DFT results

Task: estimate the DFT (r2SCAN) result for an O atom (bonded to 1 In, 1 Ga and 1 Zn; 2.93 Å from the defect) at an O vacancy (charge +2; the missing O was bonded to 1 In, 2 Ga and 1 Zn; nearest metals Ga at 2.2 Å, Ga at 2.2 Å, In at 2.3 Å, Zn at 2.7 Å and In at 3.3 Å) in amorphous form of InGaZnO4 (remark: such values missed their lab check; a learned potential made the glass).
Answer: quadrupole coupling C_Q of ¹⁷O 3.98 MHz and field-gradient asymmetry η 0.39

Q: What does r²SCAN+rVV10 give for the reaction O-H* + Mo(NMe2)4 → O-Mo(NMe2)3* + HNMe2 (Mo(NMe2)4 = tetrakis(dimethylamido)molybdenum) at a full inhibitor layer of (dimethylamino)trimethylsilane (bound by SiMe3(NMe2) + H* → SiC3H9* + C2H7N; 2.7 per nm²) on amorphous Al2O3 with 7.2 OH per 100 Å² of surface (cell footprint 1.11 nm²) (remark: one patch of a glass that a learned potential made; the slab has a lower form)?
A: The Bader charge of the reacting O atom at the transition state is -1.48 e, the Bader charge of the reacting H atom at the transition state is 0.58 e, the Bader charge of the reacting Mo atom at the transition state is 1.98 e and the Bader charge of the reacting N atom at the transition state is -1.20 e.

Task: estimate the r²SCAN+rVV10 with HSE06 band edges result for a H interstitial (H_{i}) in In3AlAs4 (P-43m, #215) (atomically ordered alloy, each species in equilibrium with its pure elemental phase) (remark: a lower state may be missing; not checked against measurements).
Answer: formation energy with Fermi level in mid gap 0.93 eV and most stable charge with Fermi level in mid gap 1 e

Task: estimate the DFT (r2SCAN) result for a free-standing [100] NW (diameter 0.95 nm) of rhodium aluminide (Pm-3m, #221) (longitudinal transport at 300 K, one 16-atom Al8Rh8 unit per period, from projections onto atom-centered spheres).
Answer: share of the ballistic conductance (on the undercoordinated atoms) 78.0 %